PtPdNi₂Si₄ (platinum palladium nickel silicide) [Pm, no. 6] | PET-OMat-S (machine-learned potential) | volume 13.7 Å³/atom
ordered Hf₀.₅Ti₀.₅Se₂, freestanding sheet, biaxial strain ε∥ = +1.5% | CHGNet 0.3.0 (machine-learned potential) | energy relative to the unstrained cell 1.631 meV/atom | mean in-plane stress, positive in tension 0.458 N/m
ordered Sn₀.₅Si₀.₅O₂ [Cmmm, no. 65], +2% (010) biaxial strain | rigid-ion Morse (force field) | volume 10.4 Å³/atom
ordered GaP₀.₈₇₅Sb₀.₁₂₅ [Cm, no. 8], using the In₈P₇Sb cell parameters | PBE | calculated band gap 0.00 eV